Simulation summary

HfZrS3O (Amm2) / DFT-PBE (remark: doubtful: the cell and its end members may not have kept one structure) / ΔE_mix vs. Cmmm HfZrO₄ and Cmmm HfZrS₄ 57.73 meV/atom